Relaxed structures from a DFT study of RuSi (Pm-3m); under a constant hydrostatic pressure of 8 GPa, in tension along [100]

They can include metastable forms, forms that only their symmetry keeps from distorting, and reference structures, such as a clean host or a free molecule. Many lattices were held, and may come from another functional.

The crystal (RuSi), relaxed in r2SCAN with its tensile strain held at 1% and its other strains free, under a hydrostatic pressure of 8 GPa:
{"group": "P4/mmm", "cell": {"a": 2.881, "c": 2.916}, "sites": [["Ru", "1a", 0, 0, 0], ["Si", "1d", 0.5, 0.5, 0.5]]}

The crystal (RuSi), relaxed in r2SCAN with its tensile strain held at 2.5% and its other strains free, under a hydrostatic pressure of 8 GPa:
{"group": "P4/mmm", "cell": {"a": 2.871, "c": 2.959}, "sites": [["Ru", "1a", 0, 0, 0], ["Si", "1d", 0.5, 0.5, 0.5]]}

The crystal (RuSi), relaxed in r2SCAN with its tensile strain held at 5% and its other strains free, under a hydrostatic pressure of 8 GPa:
{"group": "P4/mmm", "cell": {"a": 2.857, "c": 3.031}, "sites": [["Ru", "1a", 0, 0, 0], ["Si", "1d", 0.5, 0.5, 0.5]]}

The crystal (RuSi), relaxed in r2SCAN with its tensile strain held at 7.5% and its other strains free, under a hydrostatic pressure of 8 GPa:
{"group": "P4/mmm", "cell": {"a": 2.838, "c": 3.104}, "sites": [["Ru", "1a", 0, 0, 0], ["Si", "1d", 0.5, 0.5, 0.5]]}

The crystal (RuSi), relaxed in r2SCAN with its tensile strain held at 10% and its other strains free, under a hydrostatic pressure of 8 GPa:
{"group": "P4/mmm", "cell": {"a": 2.815, "c": 3.176}, "sites": [["Ru", "1a", 0, 0, 0], ["Si", "1d", 0.5, 0.5, 0.5]]}

The crystal (RuSi), relaxed in r2SCAN with its tensile strain held at 12.5% and its other strains free, under a hydrostatic pressure of 8 GPa:
{"group": "P4/mmm", "cell": {"a": 2.788, "c": 3.248}, "sites": [["Ru", "1a", 0, 0, 0], ["Si", "1d", 0.5, 0.5, 0.5]]}

The crystal (RuSi), relaxed in r2SCAN with its tensile strain held at 15% and its other strains free, under a hydrostatic pressure of 8 GPa:
{"group": "P4/mmm", "cell": {"a": 2.759, "c": 3.32}, "sites": [["Ru", "1a", 0, 0, 0], ["Si", "1d", 0.5, 0.5, 0.5]]}

The crystal (RuSi), relaxed in r2SCAN with its tensile strain held at 8.75% and its other strains free, under a hydrostatic pressure of 8 GPa:
{"group": "P4/mmm", "cell": {"a": 2.827, "c": 3.14}, "sites": [["Ru", "1a", 0, 0, 0], ["Si", "1d", 0.5, 0.5, 0.5]]}

The crystal (RuSi), relaxed in r2SCAN with its tensile strain held at 10.89% and its other strains free, under a hydrostatic pressure of 8 GPa:
{"group": "P4/mmm", "cell": {"a": 2.806, "c": 3.201}, "sites": [["Ru", "1a", 0, 0, 0], ["Si", "1d", 0.5, 0.5, 0.5]]}

The crystal (RuSi), relaxed in PBEsol with its tensile strain held at 1% and its other strains free, under a hydrostatic pressure of 8 GPa:
{"group": "P4/mmm", "cell": {"a": 2.878, "c": 2.913}, "sites": [["Ru", "1a", 0, 0, 0], ["Si", "1d", 0.5, 0.5, 0.5]]}

The crystal (RuSi), relaxed in PBEsol with its tensile strain held at 2.5% and its other strains free, under a hydrostatic pressure of 8 GPa:
{"group": "P4/mmm", "cell": {"a": 2.869, "c": 2.957}, "sites": [["Ru", "1a", 0, 0, 0], ["Si", "1d", 0.5, 0.5, 0.5]]}

The crystal (RuSi), relaxed in PBEsol with its tensile strain held at 5% and its other strains free, under a hydrostatic pressure of 8 GPa:
{"group": "P4/mmm", "cell": {"a": 2.854, "c": 3.029}, "sites": [["Ru", "1a", 0, 0, 0], ["Si", "1d", 0.5, 0.5, 0.5]]}

The crystal (RuSi), relaxed in PBEsol with its tensile strain held at 7.5% and its other strains free, under a hydrostatic pressure of 8 GPa:
{"group": "P4/mmm", "cell": {"a": 2.834, "c": 3.101}, "sites": [["Ru", "1a", 0, 0, 0], ["Si", "1d", 0.5, 0.5, 0.5]]}

The crystal (RuSi), relaxed in PBEsol with its tensile strain held at 8.75% and its other strains free, under a hydrostatic pressure of 8 GPa:
{"group": "P4/mmm", "cell": {"a": 2.822, "c": 3.137}, "sites": [["Ru", "1a", 0, 0, 0], ["Si", "1d", 0.5, 0.5, 0.5]]}

The crystal (RuSi), relaxed in PBEsol with its tensile strain held at 12.5% and its other strains free, under a hydrostatic pressure of 8 GPa:
{"group": "P4/mmm", "cell": {"a": 2.782, "c": 3.245}, "sites": [["Ru", "1a", 0, 0, 0], ["Si", "1d", 0.5, 0.5, 0.5]]}

The crystal (RuSi), relaxed in PBEsol with its tensile strain held at 10% and its other strains free, under a hydrostatic pressure of 8 GPa:
{"group": "P4/mmm", "cell": {"a": 2.81, "c": 3.173}, "sites": [["Ru", "1a", 0, 0, 0], ["Si", "1d", 0.5, 0.5, 0.5]]}

The crystal (RuSi), relaxed in RPBE with its tensile strain held at 1% and its other strains free, under a hydrostatic pressure of 8 GPa:
{"group": "P4/mmm", "cell": {"a": 2.912, "c": 2.948}, "sites": [["Ru", "1a", 0, 0, 0], ["Si", "1d", 0.5, 0.5, 0.5]]}

The crystal (RuSi), relaxed in RPBE with its tensile strain held at 2.5% and its other strains free, under a hydrostatic pressure of 8 GPa:
{"group": "P4/mmm", "cell": {"a": 2.902, "c": 2.991}, "sites": [["Ru", "1a", 0, 0, 0], ["Si", "1d", 0.5, 0.5, 0.5]]}

The crystal (RuSi), relaxed in RPBE with its tensile strain held at 5% and its other strains free, under a hydrostatic pressure of 8 GPa:
{"group": "P4/mmm", "cell": {"a": 2.887, "c": 3.064}, "sites": [["Ru", "1a", 0, 0, 0], ["Si", "1d", 0.5, 0.5, 0.5]]}

The crystal (RuSi), relaxed in RPBE with its tensile strain held at 7.5% and its other strains free, under a hydrostatic pressure of 8 GPa:
{"group": "P4/mmm", "cell": {"a": 2.869, "c": 3.137}, "sites": [["Ru", "1a", 0, 0, 0], ["Si", "1d", 0.5, 0.5, 0.5]]}

The crystal (RuSi), relaxed in RPBE with its tensile strain held at 8.75% and its other strains free, under a hydrostatic pressure of 8 GPa:
{"group": "P4/mmm", "cell": {"a": 2.857, "c": 3.174}, "sites": [["Ru", "1a", 0, 0, 0], ["Si", "1d", 0.5, 0.5, 0.5]]}

The crystal (RuSi), relaxed in RPBE with its tensile strain held at 12.5% and its other strains free, under a hydrostatic pressure of 8 GPa:
{"group": "P4/mmm", "cell": {"a": 2.817, "c": 3.283}, "sites": [["Ru", "1a", 0, 0, 0], ["Si", "1d", 0.5, 0.5, 0.5]]}

The crystal (RuSi), relaxed in RPBE with its tensile strain held at 10% and its other strains free, under a hydrostatic pressure of 8 GPa:
{"group": "P4/mmm", "cell": {"a": 2.844, "c": 3.21}, "sites": [["Ru", "1a", 0, 0, 0], ["Si", "1d", 0.5, 0.5, 0.5]]}
